Calculated properties

With HISS, we obtain for the V_Ga-H complex near the interface of coherently strained Al₀.₂₅Ga₀.₇₅N on GaN(0001) (4.2 Å into the Al0.25Ga0.75N from interface 1, the Ga face, (0001), of GaN against Al0.25Ga0.75N) (remark: one site in one model; shallow levels aren't counted; the defect moves or rebonds away from this site; a broken-symmetry spin state) a stable defect charge at E_F − E_V = 0, with E_V that of GaN of 4 e and a favored charge state under n-type-limit conditions, E_F = E_C of GaN of -2 e.

Calculations on an N vacancy in the interfacial region of pseudomorphic Al₀.₅Ga₀.₅N on GaN(0001) (1.5 Å deep on the Al₀.₅Ga₀.₅N side of interface 2 with N-polar (0001̄) GaN, 2 Al + 2 Ga neighbours) with HSE (remark: one site in one model; shallow levels aren't counted) yield a stable defect charge at E_F − E_V = 0, with E_V that of GaN of 3 e and a favored charge state under n-type-limit conditions, E_F = E_C of GaN of 0.00 e.

Calculations on F_N near the Si₃N₄/GaN polar-face interfaces (at a depth of 6.1 Å in GaN, measured from interface 1 between its Ga face (0001) and Si₃N₄) with r²SCAN (remark: one site in one model; shallow levels aren't counted) yield a stable defect charge at E_F − E_V = 0, with E_V that of GaN of 2 e and a favored charge state under n-type-limit conditions, E_F = E_C of GaN of 0.00 e.

With r²SCAN, we obtain for the oxygen vacancy with an added hydrogen atom near the interface of SiO₂ deposited on the polar faces of GaN (interface 1 between GaN (Ga face, (0001)) and amorphous SiO₂, 2.5 Å into the SiO₂) (remark: one site in one model; shallow levels aren't counted; the passivant doesn't stay bonded at the defect; the defect moves or rebonds away from this site) a stable defect charge at E_F − E_V = 0, with E_V that of GaN of 3 e and a favored charge state under n-type-limit conditions, E_F = E_C of GaN of -1 e.

With HSE, we obtain for interstitial O near the interface of Al2SiO5 on GaN(0001) (1.3 Å into the GaN from interface 2, the N face, (000-1), of GaN against Al2SiO5, bonded to 4 Ga at charge +2, bonded to 3 Ga at charge -2) (remark: one site in one model; shallow levels aren't counted; includes a wider rearrangement of the stack; the defect moves or rebonds away from this site; its depth differs with its charge) a stable defect charge at E_F − E_V = 0, with E_V that of GaN of 2 e and a favored charge state under n-type-limit conditions, E_F = E_C of GaN of -2 e.

Calculations on an O interstitial defect near the Al₂O₃–GaN(0001) interface (interface 1: Ga-polar GaN (0001) vs. amorphous Al₂O₃, site 3.8 Å inside the Al₂O₃, bonded to 2 Al + 1 O when charged 0, to 3 Al when charged -2) with HSE (remark: one site in one model; shallow levels aren't counted) yield a stable defect charge at E_F − E_V = 0, with E_V that of GaN of 0.00 e and a favored charge state under n-type-limit conditions, E_F = E_C of GaN of -2 e.

With r²SCAN, we obtain for an N vacancy near the interface of HfO2 on GaN(0001) (4.1 Å into the GaN from interface 1, the Ga face, (0001), of GaN against HfO2, at a site bonded to 4 Ga) (remark: one site in one model; shallow levels aren't counted) a stable defect charge at E_F − E_V = 0, with E_V that of GaN of 3 e and a favored charge state under n-type-limit conditions, E_F = E_C of GaN of 0.00 e.